Calculated properties

At the HSE06 ΔSCF level, a Hf atom (bonded to 6 O at 1.95 to 2.33 Å; 2.2 Å from the defect's centre; 1.1 Å into the monoclinic HfO2 from the interface) at an O vacancy (charge +1; spin moment 1 μB; 0.8 Å into the monoclinic HfO2 from the interface) in a stack of m-HfO<sub>2</sub>(001) on a-SiO<sub>2</sub> (remark: atoms' shifts narrowly missed their lab check; one small model of the interface; the mean of any spin-split line; includes a move of the unpaired electrons, which photoemission may not show; the frozen core made Hf's shifts 21% too large in test molecules) shows a Hf 4f XPS peak shift on the binding-energy scale, measured from the mean position inside the defect-free monoclinic-phase HfO<sub>2</sub> of -0.03 eV.